With r2SCAN, we obtain for Al2TaO5 (space group P1) a volume per atom of 9.7 A^3/atom.
With r2SCAN, we obtain for Ca5VP4 (calcium vanadium phosphide) (space group P-1) a ΔHf of -1.17 eV atom⁻¹.
With r2SCAN, we obtain for V4Si (space group P-4m2) (remark: the magnetic order is undecided) a largest atomic magnetic moment of 0.20 μB, a magnetization of 0.09 T, an abs(P(EF)) of 18 % and an energy advantage of parallel spin alignment over the best alternative arrangement of 1 meV per magnetic atom.
With PBEsol, we obtain for Zr3V2CrAs3 (zirconium vanadium chromium arsenide) (space group I4/mmm) a ΔHf of -0.85 eV atom⁻¹.
Calculations on CaGePN3 (space group Pna2_1) with r2SCAN yield a magnetic moment of 0.00 μ_B/atom.
Calculations on Ca8La2SmO9 (calcium lanthanum samarium oxide) (space group Cmmm) with r2SCAN0 yield a crystallographic density Dx of 4.57 g cm⁻³ and a formation energy ΔEcp relative to the most competing phases of 53 meV/atom.
With r2SCAN, we obtain for Co2O(PO4) (space group P4_122) a bulk modulus of 175 GPa.
With r2SCAN, we obtain for the (100) surface of Ta6AlBi (space group F4132) a surface energy per unit area of 2.08 J/m^2.
Calculations on β-Ta2N with r2SCAN yield a magnetic moment of 0.00 μ_B/atom.
Calculations on BaCuFeF6 (barium copper iron fluoride) (space group P2_1/c) with r2SCAN+U yield a largest atomic magnetic moment of 3.47 μB, a magnetization of 0.00 T and an energy advantage of parallel spin alignment over the best alternative arrangement of -6 meV per magnetic atom.
Calculations on RhOSe (space group R-3m) with r2SCAN+rVV10 (remark: the magnetic order is undecided) yield a magnetic moment of 0.06 μ_B/atom.
Calculations on the Ti-Mn compound Ti5Mn4 (space group I4/mmm) with r2SCAN yield a largest atomic magnetic moment of 2.27 μB, a magnetization of 0.14 T and an abs(P(EF)) of 77 %.
With r2SCAN+rVV10, we obtain for Pt2In2Te5 (platinum indium telluride) (space group P6_3/mmc) a ΔHf of -0.41 eV atom⁻¹.
Calculations on SrCoSb2S5 (space group P2_1/c) with r2SCAN yield a calculated Eg of 1.10 eV.
Calculations on MnCoSn4 (space group P4/mcc) with r2SCAN yield a shear modulus of elasticity of 41 GPa and a Young's modulus E of 103 GPa.
With r2SCAN, we obtain for Zn2MoSiN4 (space group Pm) a calculated Eg^dir of 1.49 eV.